According to MACE-MPA-0 (machine-learned potential), Ge4HfO16Si2Sn [Cm] has an excess enthalpy over a mechanical mixture of Pm SnGe2SiO8 and Pm HfGe2SiO8 of 1.882 meV atom⁻¹.